DFT results

* Ga2SbP (space group Pmc21): vdW-DF2 V/N 28 Å³ per atom
* V8Ir (space group I4/mmm), (110) surface, 18.8 Å film: SevenNet-l3i5 (machine-learned potential) surface formation energy 2.4 J/m2
* ordered Al₁.₅Ga₀.₅GeO₅ (space group Cm): r2SCAN V/N 10 Å³ per atom
* ordered Fr₄HgAs₁.₅P₀.₅ (space group Pm): PET-MAD-S 1.6 (machine-learned potential) vt (polycrystal) 1.026 km/s, Debye temperature from elastic wave velocities 94.43 K